potassium orthovanadate (space group Pnma), temperature: 300 by Boltzmann equation in PET-MAD, on a structure that the potential relaxed and DFT didn't -> mean ratio of phonon linewidth to phonon frequency at 300 K from the Boltzmann equation with MLIP force constants 13.20 %
As4Ba4Zr (space group P21/c) by r2SCAN -> formation energy from the elements -1.36 eV per atom
CaCuO6Pt2 (space group C2/m) by r2SCAN+U -> shear modulus 73 GPa, Young's modulus (Y) 194 GPa
sodium tetraborate (space group I41cd) by HSE06 -> computed lowest direct bandgap 7.58 eV
AlCu5Zn4 (space group R-3m) by r2SCAN -> root mean square Fermi velocity 13.22 10⁵ m/s, a-axis plasma energy ħω_p 9.03 eV, b-axis plasma frequency 9.03 eV, ω_p,c 8.29 eV
IrSn (space group P-62m), (10-11) surface plane by r2SCAN -> work function Φ 4.64 eV
PF3 (space group Cmc21) by BSE on r2SCAN -> P K-edge linear dichroism 1.20 Mb, BSE depth of the lowest-energy P K-edge XAS peak below the CBM 6.2 eV
AlBe4Ru (space group F-43m) by PBEsol -> total magnetic moment per atom 0.00 μ_B/atom
Cu3Na3S2Se (space group Cmcm) by r2SCAN+rVV10 -> cell volume per atom 18.1 Å³/atom
ScSnTe (space group P4/nmm), (110) surface plane by r2SCAN -> surface energy per unit area 0.57 J/m2
KNa2CaFe2(PO4)3 (space group C2/c) by r2SCAN+U (remark: without LO-TO splitting) -> highest Γ-point phonon frequency 1123 cm⁻¹
CuIrLiRhSn2Zr2 (space group P3m1) by r2SCAN+rVV10 (remark: without scattering by electrons; metallic, and in good metals electrons carry most of the heat; the lattice part leaves out scattering by electrons, so may be too high) -> κ_ph,a (300 K, r2SCAN BTE) 2.06 W m-1 K-1, BTE-calculated b-direction phonon thermal conductivity κ_ph at 300 K in r2SCAN 2.06 W m-1 K-1, lattice contribution to the c-axis thermal conductivity at 300 K from Boltzmann transport theory at the r2SCAN level 1.81 W m-1 K-1, directionally averaged lattice thermal conductivity κ_l at 300 K for a monoisotopic composition (Peierls–Boltzmann equation, r2SCAN) 1.99 W m-1 K-1, maximum directional lattice thermal conductivity at 300 K from the Boltzmann transport equation with r2SCAN 2.06 W m-1 K-1
Bi3Cd3Cu9S13Sn (space group R3), temperature: 300 by Boltzmann equation in r2SCAN -> r2SCAN BTE lattice thermal conductivity at 300 K, averaged over x, y and z 0.79 W m-1 K-1, κ_lat along the lowest-conductivity axis (T = 300 K, BTE, r²SCAN) 0.78 W m-1 K-1, κ_ph anisotropy ratio (max/min, 300 K, r2SCAN-BTE) 1.06, mode-averaged phonon linewidth normalized by frequency at 300 K with the r2SCAN meta-GGA 4.5 %, off-diagonal share of κ_lat at 300 K with the r2SCAN meta-GGA 27 %
Co8Ga3Mn4Sc (space group Pm-3m) by r2SCAN -> K_0 139 GPa
Br3KMg (space group Pnma) by r2SCAN+rVV10 -> total magnetic moment per atom 0.00 μ_B/atom
ordered Mg0.5Cd0.5Se2 (space group R-3) by HSE06 -> computed lowest direct bandgap 2.27 eV
calcite calcium carbonate (space group R-3c) by DD-r2SCANH -> excess of the smallest direct bandgap over the fundamental bandgap at the DD-r2SCANH level 0.33 eV
B2K2OS4 (space group Pbcn), temperature: 300 by Boltzmann equation in PET-MAD, on a structure that the potential relaxed and DFT didn't -> mean ratio of phonon linewidth to phonon frequency at 300 K from the Boltzmann equation with MLIP force constants 9.39 %
CdIn2SnN4 (space group Pmn21) by r2SCAN+rVV10 with the gap of HSE06, with independent particles -> k_film(193 nm) 1.15, real part of the film's complex refractive index at 193 nm 2.12
Hg6Mg (space group R-3) by r2SCAN -> formation energy from the elements -0.04 eV per atom
In2PbSn2 (space group Cmcm) by r2SCAN -> mass density 7.90 g/cm^3, atomisation energy per atom 2.75 eV per atom, electronic DOS g(E_F) 0.47 per eV per atom
AlC4PSi2 (space group I-42m), temperature: 300, grain: 20 by r2SCAN -> lattice contribution to the c-axis thermal conductivity at 300 K from Boltzmann transport theory at the r2SCAN level 281.14 W m-1 K-1
BaF24Ga3K3Mg8 (space group Pm-3m) by r2SCAN -> mass density 3.66 g/cm^3, energy above the convex hull of competing phases 93 meV per atom, atomisation energy per atom 4.61 eV per atom
Cu2SCl (space group I-42d) by r2SCAN -> formation energy from the elements -0.45 eV per atom
AsO12P2Rh3 (space group Cmcm) by r2SCAN -> total magnetic moment per atom 0.00 μ_B/atom
C4NNb5 (space group R3m) by r2SCAN -> formation energy from the elements -0.74 eV per atom
CrRe4N3 (space group P-6m2) by revTPSS -> cell volume per atom 10.5 Å³/atom
In2S2Se (space group P-3m1) by HSE06 -> HSE06 Fermi surface complexity factor for electrons 3.5, minimum eigenvalue of the electron effective mass tensor at the HSE06 level 0.22 m₀, HSE06 electron effective mass along the heaviest direction 0.39 m₀, assured HSE06 conduction-band complexity factor 3.5, assured DOS mass m_d* for electrons from HSE06 0.60 m₀, minimum vertical separation between the two lowest conduction bands near the CBM (HSE06, up to 5 eV) 3.08 eV
HfTa2O7 (space group Pnna) by r2SCAN -> mass density 8.87 g/cm^3, energy above the convex hull of competing phases 33 meV per atom, atomisation energy per atom 7.49 eV per atom
Cd5OS4 (space group I-4m2) by HSE06 -> computed electronic band gap 1.74 eV
BBiHf2 (space group P63/mmc) by r2SCAN, with independent particles -> k_film(193 nm) 2.04, real part of the film's complex refractive index at 193 nm 1.59, thickness giving an optical density (OD) of 3 at a wavelength of 193 nm 53 nm
indium monoxide (space group I4/mmm) by r2SCANh -> cell volume per atom 18.0 Å³/atom